Simulation summary

the reaction Ir(acac)3* → Ir(acac)2* + acac* on Ir(211) precovered with 1.1 acac per nm², 1.82 nm² cell, acac: acetylacetonate / r²SCAN+rVV10//rev-vdW-DF2 (remark: the same calculation in rev-vdW-DF2 missed its lab check on clean surfaces' barriers; DFT didn't follow the whole path) / activation barrier from the adsorbed reactant 1.28 eV
a-Ga-Zn-O (cation ratio Ga:Zn = 1:1), O atom (neighbours Ga at 1.88 Å (which has 4 O), Ga at 1.92 Å (4 O), Ga at 1.98 Å (4 O); 1.92 Å from the defect) at an O vacancy (charge +2; the missing O was bonded to 2 Ga and 2 Zn; nearest metals Ga at 1.8 Å, Ga at 2.4 Å, Zn at 2.5 Å, Zn at 2.8 Å and Zn at 2.8 Å) / r²SCAN with half a core hole (remark: such values missed their lab check; a learned potential made the glass; includes a lasting rearrangement of the glass) / shift of the onset of the O K-edge absorption (relative to the same atom without the defect) -0.07 eV / shift of the centroid of the O K-edge absorption (relative to the same atom without the defect) -0.30 eV
reaction Rh(CH2CHCHCH2)(Cp)* → Rh(CH2CHCHCH)(Cp)* + H* on Rh(111) precovered with 7.6 CO per nm², surface cell area 1.57 nm² / harmonic transition-state theory on optB88-vdW//rev-vdW-DF2 (remark: the same calculation in rev-vdW-DF2 missed its lab check on clean surfaces' barriers; only an estimate, as no saddle converged; may be too fast, as any rise to the separated fragments isn't counted) / log10 of the reaction probability per collision from the gas (300 °C, if the layer doesn't block it) 0.0
hydroxyl-terminated wurtzite ZnO(0001) with bridging OH at a surface density of 5.6 nm⁻², N atom (in C5H15N2Sn; bonded to 2 C and Sn, and to Zn of the surface) of the adsorbed product of the step O-H* + SnMe(NMe2)3 → O-SnMe(NMe2)2* + HNMe2, adsorbed at a surface density of 0.92 × 10¹⁴ per cm² / PBEsol ΔSCF on r²SCAN+rVV10 geometries (remark: its lab check passed, but had no case like this; the slab has an unscreened polarization field; the slab's own field lowers the top's lines by roughly 0.2 eV against the substrate's; the product may have lower forms) / core-level N 1s binding energy (from the vacuum level of the adsorbate-free surface, calibrated to one measured line) 401.60 eV
gas-phase formation of HfH<sub>3</sub>F and HF from HfH<sub>2</sub>F<sub>2</sub> and H<sub>2</sub> by protonolysis / collision-limit rate theory on r²SCAN-D4//ωB97X-D3(BJ) (remark: the same calculation in ωB97M-V missed its lab check on rates; no saddle was found, and the real rate may be far lower) / log10 of an upper bound on the rate constant in cm³ molecule⁻¹ s⁻¹ (100 °C, high-pressure limit) -42.5 / log10 of an upper bound on the rate constant in cm³ molecule⁻¹ s⁻¹ (200 °C, high-pressure limit) -35.3 / log10 of an upper bound on the rate constant in cm³ molecule⁻¹ s⁻¹ (300 °C, high-pressure limit) -30.6 / log10 of an upper bound on the rate constant in cm³ molecule⁻¹ s⁻¹ (400 °C, high-pressure limit) -27.3
a-In-Ga-O (cation ratio In:Ga = 1:2), O atom (bonded to 2 In and 1 Ga; 2.80 Å from the defect) at an O vacancy holding one H (charge +1; as H on metal; the missing O was bonded to 3 Ga; nearest metals Ga at 1.6 Å, Ga at 2.8 Å, Ga at 2.9 Å, In at 3.1 Å and Ga at 3.5 Å) / HSE06 on r²SCAN geometries (remark: such values missed their lab check; a learned potential made the glass; the sign means little, as η is near 1) / quadrupole coupling C_Q of ¹⁷O -4.17 MHz
gas-phase dissociative ionization e⁻ + AsH(OiPr)2 → AsH(OiPr)⁺ + OiPr + 2 e⁻ / PBE0-D3(BJ)//ωB97X-D3(BJ) (remark: not checked against measurements) / thermochemical threshold energy at 0 K 10.72 eV
α-cristobalite SiO<sub>2</sub>(101) with a single-silanol density of 4.9 nm⁻², reaction In-O-H* + GaMe3 → In-O-GaMe2* + CH4 (next cycle's ligand exchange; following O-H* + InMe3 → O-InMe2* + CH4 and then O-InMe2* + H2O → O-InMe(OH)* + CH4 and then O-InMe(OH)* + H2O → O-In(OH)2* + CH4; the grafted In is bonded to one O and one OH of the surface), 1.63 nm² supercell / r²SCAN+rVV10 (remark: the saddle covers only a later part of the step; the starting surface has a lower form; charges from the smooth valence density) / Bader charge of the reacting O atom at the transition state -1.26 e / Bader charge of the reacting H atom at the transition state 0.45 e / Bader charge of the reacting Ga atom at the transition state 1.47 e / Bader charge of the reacting C atom at the transition state -0.28 e
wurtzite gallium nitride in P6<sub>3</sub>mc, nearest-neighbor Ca<sub>Ga</sub>–Mn<sub>Ga</sub> pair, charge -1, spin 2, about Cs symmetry, nucleus: Ga with 4 N at 1.92 to 1.96 Å, 3.21 Å from the atom with the most spin, mean of 2 alike / r²SCAN on HSE06 geometries (remark: the isotropic part lacks core polarization; in a test radical the isotropic part was over 25% off the all-electron value) / isotropic ⁶⁹Ga hyperfine coupling a 17.6 MHz / axial ⁶⁹Ga hyperfine coupling b (A∥ = a + 2b) 1.05 MHz
slab model of the orthorhombic Pca21 HfO<sub>2</sub> (101) surface (free-standing, 8 cation layers), 36 Å² surface cell with 1 O chemisorbed on each side in a peroxide configuration, polar along [001] / HSE06 on r²SCAN+rVV10 geometries (remark: this method missed its lab check; it may have no barrier to the lower form; only metastable; the k-mesh can miss a band edge) / ionisation energy (from the bulk band edge, polarization's positive face) 6.82 eV
(Be, Si) co-doped layered hexagonal AlN with 25% Be and 25% Si on the cation sites, layers held flat, fully relaxed Al<sub>24</sub>Be<sub>12</sub>Si<sub>12</sub>N<sub>48</sub> supercell, one special quasi-random structure / DFT-r2SCAN (remark: not checked against measurements) / energy relative to the wurtzite phase 373.2 meV per formula unit
gaseous SbCl3(SMe2), name: trichloro(dimethyl sulfide)antimony / G0W0@ωB97X-D3(BJ)//ωB97X-D3(BJ) (remark: not checked against measurements) / binding energy of occupied level 8 (counted from the highest, with levels of like energy grouped) 13.6 eV / binding energy of occupied level 9 (counted from the highest, with levels of like energy grouped) 14.9 eV / binding energy of occupied level 10 (counted from the highest, with levels of like energy grouped) 15.3 eV / binding energy of occupied level 11 (counted from the highest, with levels of like energy grouped) 15.9 eV / binding energy of occupied level 12 (counted from the highest, with levels of like energy grouped) 17.9 eV / binding energy of occupied level 13 (counted from the highest, with levels of like energy grouped) 20.2 eV